bare Ru(0001) facet, reaction NMe2* + H* → HNMe2 (ligand's removal by adsorbed hydrogen; following HNMe2 → NMe2* + H*), A = 1.01 nm² per surface cell by rev-vdW-DF2//r2SCAN+rVV10 (remark: not checked against measurements) -> reaction energy including product desorption 1.62 eV, reaction energy ΔE before by-product desorption, products adsorbed 0.23 eV, energy needed to release the adsorbed product into the gas phase 1.40 eV
the reaction HCOOH* + F* → HCOO* + HF* on Mo(111) by rev-vdW-DF2 (remark: not checked against measurements) -> reaction energy for separately adsorbed reactants and products 0.45 eV
reaction Ni(CH$_{2}$CHCH$_{2}$)* + H* → Ni* + CH$_{3}$CHCH$_{2}$* on Ni/Si-terminated NiSi(111) by r2SCAN+rVV10//rev-vdW-DF2 (remark: this method puts whole depositions too far uphill) -> reaction energy for separately adsorbed reactants and products 0.03 eV
reaction Rh(cod)(Cp)* + O* → Rh(cyclo[CH2CH2CHCHCH2CHCHCH])(Cp)* + OH* on Rh(111), cod: 1,5-cyclooctadiene by RPBE//rev-vdW-DF2 (remark: this method puts whole depositions too far uphill; a bond is so stretched that an adsorbate may be little more than its pieces) -> reaction energy for separately adsorbed reactants and products 0.03 eV
Langmuir–Hinshelwood step acac(a) + H$_{2}$O(a) → Hacac(a) + OH(a) over Ir(111), Hacac: acetylacetone (enol), acac: acetylacetonate by optB88-vdW//rev-vdW-DF2 (remark: not checked against measurements) -> reaction energy for separately adsorbed reactants and products 0.35 eV
reaction RuCp2* + H* → Ru(Cp)* + CpH* on Ru/Si-terminated CsCl-type RuSi(110) by r2SCAN+rVV10//rev-vdW-DF2 (remark: this method puts whole depositions too far uphill) -> reaction energy for separately adsorbed reactants and products -1.22 eV
cleavage of adsorbed cyclo[CH(SiCl)CHCHCHCH] into adsorbed cyclopentadienyl and adsorbed SiCl on the Si-terminated NiSi$_{2}$(111) surface by RPBE//rev-vdW-DF2 (remark: not checked against measurements) -> reaction energy for separately adsorbed reactants and products 0.14 eV
TiNCl2* dissociation into TiCl2* and N* on the N/Ti-terminated TiN(100) surface by r2SCAN+rVV10//rev-vdW-DF2 (remark: this method puts whole depositions too far uphill) -> reaction energy for separately adsorbed reactants and products 2.85 eV
the reaction CH2OH* → CH2* + OH* on W(110) by r2SCAN+rVV10//rev-vdW-DF2 (remark: not checked against measurements) -> reaction energy for separately adsorbed reactants and products -1.85 eV
Al(C$_{2}$H$_{5}$)$_{2}$Cl* → Al(C$_{2}$H$_{5}$)$_{2}$* + Cl* on Al/Co-terminated CoAl(110) by optB88-vdW//rev-vdW-DF2 (remark: this method puts whole depositions too far uphill) -> reaction energy for separately adsorbed reactants and products -0.19 eV
reaction Al(C2H5)2(Cp)* → Al(C2H5)(Cp)* + C2H5* on Al/Ir-terminated IrAl(110) by r2SCAN+rVV10//rev-vdW-DF2 (remark: this method puts whole depositions too far uphill) -> reaction energy for separately adsorbed reactants and products -0.28 eV
Si(110):H with one Si–H bond per top-layer atom, reaction Si-H* + PH2(tBu) → Si-PH(tBu)* + H2 (PH2(tBu) = (tert-butyl)phosphine), A = 1.25 nm² per cell by rev-vdW-DF2//r2SCAN+rVV10 (remark: not checked against measurements) -> adsorbed-product state energy with respect to the isolated reactants -0.32 eV, ΔE$_{r}$ for non-interacting reactants going to non-interacting products -0.26 eV, energy cost of desorbing the volatile by-product 0.06 eV